Relaxed structures from a DFT study of these cases:
- interstitial B in Ta2C (P-3m1)
- a neutral C vacancy in Ta2C (P-3m1)
- B trapped at a vacancy of C in Ta2C (P-3m1)
- a neutral Ta vacancy in Ta2C (P-3m1)
- B trapped at a vacancy of Ta in Ta2C (P-3m1)
- B migration by the interstitial mechanism in Ta2C (P-3m1)

They can include metastable forms, forms that only their symmetry keeps from distorting, and reference structures, such as a clean host or a free molecule. Many lattices were held, and may come from another functional. Learned potentials proposed many of the starting structures, and made any amorphous part.

A supercell (1 B, 36 C and 72 Ta atoms), relaxed in r2SCAN:
109
Lattice="9.3399 5.3924 -4.946 0 -10.7847 -4.946 -9.3399 5.3924 -4.946" pbc="T T T"
Ta -1.558 -0.899 -13.595
Ta 1.549 -0.903 -13.645
Ta -0.001 1.798 -13.585
Ta -3.11 -1.79 -11.153
Ta -0.001 -1.798 -11.148
Ta 3.113 -1.806 -11.088
Ta -1.558 0.9 -11.138
Ta 1.548 0.904 -11.088
Ta -0.002 3.596 -11.138
C 3.113 -5.392 -9.888
C -4.653 -2.687 -9.917
C -1.557 -2.696 -9.893
C 1.54 -2.705 -9.87
C 4.686 -2.705 -9.87
C -3.113 0 -9.893
C -0.017 -0.01 -9.87
C 6.243 -0.01 -9.87
C -1.556 2.696 -9.888
C 1.557 2.716 -9.87
C 4.669 2.716 -9.87
C 0 5.393 -9.893
C 3.113 0 -9.781
Ta -4.662 -6.295 -8.699
Ta -6.227 -3.586 -8.699
Ta -1.555 -6.292 -8.649
Ta 1.557 -6.29 -8.641
Ta 4.67 -6.29 -8.641
Ta -3.113 -3.595 -8.639
Ta -0.003 -3.602 -8.633
Ta 3.113 -3.594 -8.634
Ta 6.229 -3.602 -8.633
Ta -7.783 -0.897 -8.649
Ta -4.67 -0.897 -8.649
Ta -1.565 -0.898 -8.633
Ta 1.546 -0.904 -8.617
Ta 4.68 -0.904 -8.618
Ta 7.791 -0.898 -8.633
Ta -6.227 1.795 -8.646
Ta -3.113 1.798 -8.641
Ta 0 1.798 -8.634
Ta 3.113 1.81 -8.617
Ta 6.226 1.798 -8.634
Ta -4.67 4.494 -8.647
Ta -1.557 4.493 -8.641
Ta 1.552 4.5 -8.633
Ta 4.675 4.5 -8.633
Ta -3.111 7.191 -8.646
Ta -0.002 7.189 -8.649
Ta 3.113 7.189 -8.639
B -6.227 -5.392 -7.42
Ta -3.113 -7.19 -6.202
Ta -0.004 -7.182 -6.207
Ta 3.113 -7.19 -6.206
Ta -1.555 -4.492 -6.191
Ta 1.557 -4.494 -6.199
Ta 4.669 -4.494 -6.2
Ta -6.227 -1.796 -6.202
Ta -3.111 -1.796 -6.191
Ta -0.002 -1.798 -6.194
Ta 3.113 -1.797 -6.194
Ta 6.228 -1.798 -6.195
Ta -7.788 0.893 -6.207
Ta -4.665 0.892 -6.207
Ta -1.557 0.9 -6.2
Ta 1.557 0.899 -6.194
Ta 4.67 0.899 -6.194
Ta 7.783 0.9 -6.2
Ta -6.227 3.583 -6.224
Ta -3.114 3.595 -6.207
Ta -0.001 3.595 -6.2
Ta 3.113 3.597 -6.195
Ta 6.227 3.595 -6.2
Ta -4.66 6.297 -6.224
Ta -1.549 6.29 -6.207
Ta 1.557 6.289 -6.191
Ta 4.669 6.29 -6.192
Ta -4.662 -4.489 -6.142
C -6.227 5.392 -5.061
C 1.539 -8.079 -4.971
C 3.113 -5.393 -4.953
C -7.783 2.677 -4.971
C -4.671 2.677 -4.971
C -1.557 2.696 -4.953
C 7.783 2.697 -4.953
C -3.097 5.402 -4.971
C -1.557 -8.088 -4.948
C 0 -5.392 -4.947
C -1.557 -2.696 -4.942
C 1.555 -2.699 -4.947
C 4.672 -2.699 -4.947
C -6.227 0 -4.947
C -3.113 0 -4.947
C -0.003 0 -4.947
C 3.113 0 -4.948
C 6.23 0 -4.947
C 1.555 2.699 -4.947
C 4.672 2.699 -4.948
C 0 5.392 -4.947
C 6.226 5.393 -4.947
Ta -0.001 -3.595 -3.695
Ta -1.557 -0.899 -3.695
Ta 1.557 -0.899 -3.701
Ta -3.111 1.797 -3.703
Ta -0.002 1.799 -3.7
Ta 3.113 1.798 -3.701
Ta 0 -1.797 -1.26
Ta -1.565 0.898 -1.261
Ta 1.546 0.905 -1.278
C -0.016 0.011 -0.025

A supercell (1 B, 36 C and 72 Ta atoms), relaxed in r2SCAN:
109
Lattice="9.3399 5.3924 -4.946 0 -10.7847 -4.946 -9.3399 5.3924 -4.946" pbc="T T T"
Ta -1.564 -0.9 -13.594
Ta 1.551 -0.902 -13.603
Ta 0.004 1.794 -13.578
Ta -3.107 -1.788 -11.151
Ta 0.005 -1.794 -11.156
Ta 3.112 -1.772 -11.108
Ta -1.555 0.899 -11.136
Ta 1.578 0.886 -11.108
Ta 0 3.591 -11.136
C 3.112 -5.39 -9.886
C -4.657 -2.684 -9.907
C -1.556 -2.696 -9.891
C 1.546 -2.702 -9.875
C 4.679 -2.702 -9.875
C 7.781 -2.696 -9.891
C -3.112 0.001 -9.893
C -0.011 -0.006 -9.875
C 6.235 -0.006 -9.875
C -4.669 2.692 -9.893
C -1.555 2.695 -9.886
C 1.555 2.707 -9.875
C 4.669 2.707 -9.875
C -3.11 5.392 -9.893
C -0.001 5.39 -9.893
C 3.112 5.39 -9.891
C 3.112 0 -9.76
Ta -4.667 -6.294 -8.657
Ta -6.228 -3.59 -8.657
Ta -1.551 -6.292 -8.648
Ta 1.558 -6.29 -8.639
Ta 4.667 -6.29 -8.638
Ta -3.12 -3.598 -8.631
Ta -0.004 -3.6 -8.634
Ta 3.112 -3.59 -8.634
Ta 6.229 -3.6 -8.634
Ta -7.787 -0.893 -8.648
Ta -4.669 -0.893 -8.648
Ta -1.563 -0.9 -8.633
Ta 1.542 -0.907 -8.613
Ta 4.682 -0.907 -8.613
Ta 7.788 -0.9 -8.634
Ta -6.227 1.794 -8.646
Ta -3.112 1.798 -8.639
Ta 0.003 1.795 -8.634
Ta 3.112 1.813 -8.613
Ta 6.222 1.795 -8.635
Ta -4.67 4.493 -8.648
Ta -1.557 4.491 -8.639
Ta 1.553 4.499 -8.634
Ta 4.671 4.499 -8.634
Ta -3.112 7.191 -8.646
Ta -0.005 7.185 -8.648
Ta 3.112 7.196 -8.631
C -6.228 -5.393 -7.439
Ta -3.12 -7.187 -6.21
Ta -0.009 -7.181 -6.205
Ta 3.112 -7.2 -6.201
Ta -4.693 -4.506 -6.162
Ta -1.561 -4.493 -6.189
Ta 1.557 -4.496 -6.2
Ta 4.668 -4.496 -6.2
Ta -6.228 -1.804 -6.21
Ta -3.115 -1.801 -6.189
Ta -0.004 -1.799 -6.194
Ta 3.112 -1.798 -6.194
Ta 6.228 -1.8 -6.195
Ta -7.789 0.887 -6.205
Ta -4.667 0.887 -6.205
Ta -1.559 0.9 -6.201
Ta 1.555 0.899 -6.194
Ta 4.669 0.898 -6.194
Ta 7.783 0.9 -6.201
Ta -6.228 3.559 -6.232
Ta -3.123 3.6 -6.201
Ta -0.003 3.595 -6.2
Ta 3.112 3.598 -6.194
Ta 6.228 3.595 -6.2
Ta -4.64 6.309 -6.232
Ta -1.546 6.293 -6.205
Ta 1.558 6.293 -6.189
Ta 4.667 6.293 -6.189
B -6.228 5.392 -5.053
C 1.541 -8.077 -4.961
C 3.112 -5.394 -4.954
C -7.788 2.677 -4.961
C -4.668 2.678 -4.961
C -1.559 2.696 -4.954
C 7.783 2.696 -4.953
C -3.097 5.399 -4.961
C -0.003 -5.391 -4.947
C -1.56 -2.698 -4.94
C 1.554 -2.7 -4.947
C -3.114 -0.002 -4.947
C -0.005 0 -4.947
C 3.112 0 -4.947
C 1.553 2.7 -4.947
C 4.671 2.7 -4.947
C 0.001 5.393 -4.947
C 6.224 5.393 -4.947
Ta -0.003 -3.594 -3.692
Ta -1.558 -0.902 -3.692
Ta 1.555 -0.899 -3.701
Ta -3.11 1.792 -3.702
Ta -0.004 1.799 -3.7
Ta 3.112 1.798 -3.702
Ta 0.008 -1.793 -1.255
Ta -1.57 0.9 -1.258
Ta 1.525 0.916 -1.286
C -0.019 0.006 -0.015

A supercell (1 B, 35 C and 72 Ta atoms), relaxed in r2SCAN:
108
Lattice="9.3399 5.3924 -4.946 0 -10.7847 -4.946 -9.3399 5.3924 -4.946" pbc="T T T"
Ta -1.573 -0.908 -13.569
Ta 1.571 -0.908 -13.569
Ta -0.001 1.815 -13.569
Ta -3.116 -1.799 -11.144
Ta -0.001 -1.798 -11.142
Ta 3.114 -1.799 -11.145
Ta -1.558 0.899 -11.142
Ta 1.556 0.899 -11.142
Ta -0.001 3.596 -11.144
C -4.671 -2.697 -9.891
C -1.559 -2.697 -9.89
C 1.556 -2.697 -9.89
C 4.669 -2.697 -9.891
C -3.116 -0.001 -9.89
C -0.001 -0.001 -9.889
C 3.113 -0.001 -9.89
C -1.558 2.697 -9.89
C 1.556 2.697 -9.89
C -0.001 5.392 -9.891
Ta -4.667 -6.292 -8.638
Ta -1.558 -6.292 -8.638
Ta 1.555 -6.292 -8.638
Ta 4.665 -6.293 -8.638
Ta -6.232 -3.598 -8.638
Ta -3.115 -3.596 -8.636
Ta -0.001 -3.596 -8.637
Ta 3.113 -3.596 -8.636
Ta 6.229 -3.598 -8.638
Ta -7.783 -0.895 -8.638
Ta -4.672 -0.9 -8.636
Ta -1.559 -0.9 -8.636
Ta 1.556 -0.9 -8.636
Ta 4.67 -0.9 -8.636
Ta 7.781 -0.895 -8.638
Ta -6.228 1.797 -8.638
Ta -3.116 1.798 -8.637
Ta -0.001 1.798 -8.636
Ta 3.113 1.797 -8.637
Ta 6.226 1.798 -8.638
Ta -4.672 4.493 -8.638
Ta -1.558 4.494 -8.636
Ta 1.555 4.494 -8.636
Ta 4.669 4.493 -8.638
Ta -3.117 7.186 -8.638
Ta -0.001 7.194 -8.638
Ta 3.115 7.186 -8.638
Ta -3.117 -7.187 -6.201
Ta -0.001 -7.195 -6.202
Ta 3.115 -7.187 -6.201
Ta -4.672 -4.494 -6.201
Ta -1.558 -4.495 -6.203
Ta 1.555 -4.495 -6.203
Ta 4.669 -4.494 -6.201
Ta -6.228 -1.799 -6.201
Ta -3.115 -1.798 -6.202
Ta -0.001 -1.799 -6.203
Ta 3.113 -1.799 -6.202
Ta 6.226 -1.799 -6.201
Ta -7.783 0.894 -6.202
Ta -4.672 0.899 -6.203
Ta -1.559 0.899 -6.203
Ta 1.556 0.899 -6.203
Ta 4.67 0.899 -6.203
Ta 7.781 0.894 -6.201
Ta -6.232 3.597 -6.202
Ta -3.115 3.595 -6.203
Ta -0.001 3.595 -6.202
Ta 3.113 3.595 -6.203
Ta 6.229 3.597 -6.202
Ta -4.667 6.291 -6.201
Ta -1.558 6.291 -6.201
Ta 1.555 6.291 -6.201
Ta 4.665 6.291 -6.201
C -0.001 -0.001 -4.951
C -1.56 -8.085 -4.946
C 1.558 -8.085 -4.947
C -3.115 -5.393 -4.946
C -0.001 -5.393 -4.949
C 3.112 -5.393 -4.947
C -4.671 -2.697 -4.947
C -1.558 -2.698 -4.949
C 1.556 -2.698 -4.949
C 4.669 -2.697 -4.947
C -6.228 -0.001 -4.947
C -3.115 0 -4.949
C 3.113 0 -4.949
C 6.225 -0.001 -4.947
C -7.782 2.691 -4.947
C -4.672 2.696 -4.949
C -1.559 2.696 -4.949
C 1.556 2.696 -4.949
C 4.669 2.696 -4.949
C 7.78 2.692 -4.947
C -6.224 5.392 -4.947
C -3.114 5.392 -4.947
C -0.001 5.392 -4.947
C 3.112 5.392 -4.947
C 6.221 5.392 -4.947
Ta -0.001 -3.597 -3.695
Ta -1.558 -0.899 -3.697
Ta 1.556 -0.9 -3.698
Ta -3.116 1.798 -3.695
Ta -0.001 1.797 -3.698
Ta 3.114 1.798 -3.695
Ta -0.001 -1.816 -1.27
Ta -1.574 0.907 -1.27
Ta 1.571 0.907 -1.27
B -0.001 0 -0.001

A supercell (1 B, 36 C and 71 Ta atoms), relaxed in r2SCAN:
108
Lattice="9.3399 5.3924 -4.946 0 -10.7847 -4.946 -9.3399 5.3924 -4.946" pbc="T T T"
Ta -1.555 -0.897 -13.615
Ta 1.562 -0.85 -13.635
Ta 0.045 1.778 -13.635
Ta -3.125 -1.803 -11.152
Ta -0.003 -1.795 -11.165
Ta 3.108 -1.793 -11.156
Ta -1.556 0.896 -11.165
Ta 0.001 3.589 -11.156
Ta 1.557 0.9 -11.146
C -6.181 -5.416 -9.863
C 3.108 -5.393 -9.888
C -4.683 -2.703 -9.897
C -1.564 -2.696 -9.902
C 1.55 -2.695 -9.897
C 4.669 -2.692 -9.893
C -7.781 -2.644 -9.863
C -3.117 -0.005 -9.903
C -0.003 -0.001 -9.905
C 3.112 0.002 -9.896
C -1.56 2.691 -9.897
C 1.557 2.695 -9.896
C -3.117 5.388 -9.888
C 0.002 5.39 -9.892
Ta -6.265 -3.616 -8.679
Ta -1.56 -0.9 -8.65
Ta -4.64 -6.305 -8.599
Ta -1.551 -6.291 -8.638
Ta 1.553 -6.307 -8.633
Ta 4.67 -6.28 -8.633
Ta -3.13 -3.595 -8.643
Ta -0.008 -3.595 -8.644
Ta 3.109 -3.593 -8.639
Ta 6.238 -3.59 -8.64
Ta -7.78 -0.865 -8.599
Ta -4.679 -0.913 -8.643
Ta 1.552 -0.9 -8.645
Ta 4.668 -0.897 -8.64
Ta 7.79 -0.908 -8.638
Ta -6.224 1.803 -8.638
Ta -3.118 1.791 -8.644
Ta -0.003 1.795 -8.645
Ta 3.115 1.799 -8.639
Ta 6.23 1.798 -8.64
Ta -4.686 4.5 -8.633
Ta -1.557 4.49 -8.639
Ta 1.557 4.491 -8.64
Ta 4.672 4.497 -8.64
Ta -3.104 7.186 -8.633
Ta 0.009 7.198 -8.64
Ta 3.108 7.201 -8.638
Ta -3.108 -7.184 -6.195
Ta 0.049 -7.21 -6.176
Ta 3.077 -7.224 -6.182
Ta -4.672 -4.491 -6.205
Ta -1.555 -4.497 -6.205
Ta 1.559 -4.495 -6.207
Ta 4.662 -4.499 -6.205
Ta -6.226 -1.8 -6.205
Ta -3.11 -1.795 -6.2
Ta 0 -1.8 -6.21
Ta 3.109 -1.794 -6.198
Ta 6.22 -1.802 -6.199
Ta -7.776 0.901 -6.194
Ta -4.673 0.903 -6.205
Ta -1.559 0.901 -6.21
Ta 1.56 0.901 -6.208
Ta 4.667 0.898 -6.195
Ta 7.78 0.884 -6.198
Ta -6.22 3.648 -6.176
Ta -3.114 3.598 -6.207
Ta 0.001 3.59 -6.198
Ta 3.111 3.594 -6.195
Ta 6.221 3.592 -6.199
Ta -4.718 6.278 -6.182
Ta -1.566 6.288 -6.205
Ta 1.549 6.289 -6.199
Ta 4.655 6.296 -6.198
C -1.545 -8.085 -4.952
C 0.001 -5.397 -4.951
C -1.557 -2.696 -4.951
C 1.552 -2.699 -4.957
C -3.114 0.001 -4.951
C 0 0.001 -4.975
C -7.775 2.706 -4.952
C -4.674 2.7 -4.951
C -1.562 2.694 -4.957
C -3.111 -5.392 -4.945
C 3.113 -5.396 -4.947
C -4.667 -2.694 -4.945
C 4.665 -2.699 -4.947
C -6.226 0.002 -4.945
C 3.109 0.005 -4.946
C 1.558 2.69 -4.946
C 4.66 2.691 -4.934
C 7.768 2.683 -4.94
C -3.117 5.395 -4.947
C -0.005 5.39 -4.947
C 6.207 5.387 -4.94
Ta -0.004 -3.59 -3.699
Ta -1.542 -0.89 -3.692
Ta 1.541 -0.897 -3.691
Ta -3.112 1.792 -3.7
Ta -0.006 1.784 -3.691
Ta 3.128 1.807 -3.678
B 0.509 0.295 -1.975
Ta -0.001 -1.832 -1.255
Ta -1.587 0.915 -1.255
C 0.031 0.018 -0.132
